compound	symmetry	functional	result
Y2Co2RhSi	C2/m	PET-OMat-S (machine-learned potential)	shear modulus (VRH average) 50.97 GPa; isotropic Young's modulus in the Voigt–Reuss–Hill (VRH) scheme 135.3 GPa; ν<sub>H</sub> 0.327; isotropic aggregate V<sub>P</sub> 5.203 km s⁻¹; transverse sound velocity v<sub>t</sub> of the polycrystalline aggregate 2.636 km s⁻¹; Debye temperature derived from elastic moduli 348.4 K
AlB3N3As	Cm	PET-OMat-S (machine-learned potential)	shear modulus (VRH average) 75.38 GPa; isotropic Young's modulus in the Voigt–Reuss–Hill (VRH) scheme 192.6 GPa; ν<sub>H</sub> 0.277; isotropic aggregate V<sub>P</sub> 8.437 km s⁻¹; transverse sound velocity v<sub>t</sub> of the polycrystalline aggregate 4.683 km s⁻¹; Debye temperature derived from elastic moduli 705.8 K
rhombohedral Be1 Hg1 S4 Zn2	#160	PET-OMAD-S+D3(BJ) (machine-learned potential)	shear modulus (VRH average) 29.12 GPa; isotropic Young's modulus in the Voigt–Reuss–Hill (VRH) scheme 77.68 GPa; second-order elastic constant C<sub>11</sub> 114.4 GPa; second-order elastic constant C<sub>12</sub> 52.59 GPa; second-order elastic constant C<sub>13</sub> 53.17 GPa; second-order elastic constant C<sub>33</sub> 163.8 GPa
triclinic ordered BaTe<sub>0.5</sub>SeS<sub>0.5</sub>	#1	MACE-MPA-0 (machine-learned potential)	shear modulus (VRH average) 8.29 GPa; isotropic Young's modulus in the Voigt–Reuss–Hill (VRH) scheme 22.44 GPa; largest normal-mode wavenumber at the simulation cell's Brillouin-zone center 330.3 cm^-1; ν<sub>H</sub> 0.354; isotropic aggregate V<sub>P</sub> 2.822 km s⁻¹; transverse sound velocity v<sub>t</sub> of the polycrystalline aggregate 1.343 km s⁻¹
monoclinic Be1 P2 Sb2 Si2 Zn1	#5	PET-OMat-S (machine-learned potential)	shear modulus (VRH average) 40.75 GPa; isotropic Young's modulus in the Voigt–Reuss–Hill (VRH) scheme 101.7 GPa; largest normal-mode wavenumber at the simulation cell's Brillouin-zone center 493.3 cm^-1; formation energy referenced to the I-4 phases of BeZnSi<sub>2</sub>P<sub>4</sub> and BeZnSi<sub>2</sub>Sb<sub>4</sub> 76.13 meV/atom; ν<sub>H</sub> 0.248; isotropic aggregate V<sub>P</sub> 5.444 km s⁻¹
rhombohedral Au1 Ca2 I1 O2	#166	PET-MAD-S 1.6 (machine-learned potential)	shear modulus (VRH average) 23.77 GPa; isotropic Young's modulus in the Voigt–Reuss–Hill (VRH) scheme 62.65 GPa; second-order elastic constant C<sub>11</sub> 99.56 GPa; second-order elastic constant C<sub>12</sub> 43.69 GPa; second-order elastic constant C<sub>13</sub> 30.81 GPa; second-order elastic constant C<sub>33</sub> 106.7 GPa
cubic Ba2 Ge1 Zn1	#225	HSE06 hybrid DFT	shear modulus (VRH average) 20.67 GPa; isotropic Young's modulus in the Voigt–Reuss–Hill (VRH) scheme 49.58 GPa; second-order elastic constant C<sub>11</sub> 51.01 GPa; second-order elastic constant C<sub>12</sub> 15.70 GPa; second-order elastic constant C<sub>44</sub> 22.97 GPa; ν<sub>H</sub> 0.199
tetragonal ordered Cd<sub>0.2</sub>Zn<sub>0.8</sub>Te<sub>0.8</sub>S<sub>0.2</sub>	#82	Stillinger-Weber (force field)	shear modulus (VRH average) 26.97 GPa; isotropic Young's modulus in the Voigt–Reuss–Hill (VRH) scheme 71.48 GPa; second-order elastic constant C<sub>11</sub> 103.5 GPa; second-order elastic constant C<sub>12</sub> 51.35 GPa; second-order elastic constant C<sub>13</sub> 52.92 GPa; second-order elastic constant C<sub>33</sub> 92.25 GPa